Ag2GaAlO4 in C2/m, at 5 GPa
functional: DFT (PBEsol)
average volume per atom: 10.5 Å³ per atom

AlB3N3Sb in Pmm2, no. 25
functional: PBE+D2
remark: doubtful
electronic DOS in a window of about ±0.2 eV centered on the Fermi energy: 0.198 states/eV per atom

HfTa4NbC6 in P3m1
functional: DFT (PBEsol)
lattice parameter a: 3.160 Å
c-axis lattice parameter: 15.48 Å
ρ_calc: 13.24 g/cm3
mean NN distance: 2.226 Å

HfZrCN in R3m, no. 160
functional: DFT (PBE)
electronic DOS in a window of about ±0.2 eV centered on the Fermi energy: 0.235 states/eV per atom
⟨v_F⟩: 8.697 10⁵ m/s